Computed values

Ti₁₅FeIn₈N₈ (P3m1) / PBEsol+DMFT / maximum long-time d-shell magnetic moment in the paramagnetic phase: 2.207 μ_B / largest instantaneous d-shell magnetic moment: 2.549 μ_B
Mn₃FeP₂ (Pmc2₁) / PBEsol+DMFT / maximum long-time d-shell magnetic moment in the paramagnetic phase: 1.989 μ_B / largest instantaneous d-shell magnetic moment: 2.649 μ_B
CuMoO₄ (C2/c) / PBEsol+DMFT / maximum long-time d-shell magnetic moment in the paramagnetic phase: 0.801 μ_B / largest instantaneous d-shell magnetic moment: 0.928 μ_B
CrFe3Sb4 (P-3m1), (10-10) surface, 10.2 Å film / PBEsol+DMFT / maximum long-time d-shell magnetic moment in the paramagnetic phase: 3.624 μ_B / largest instantaneous d-shell magnetic moment: 3.823 μ_B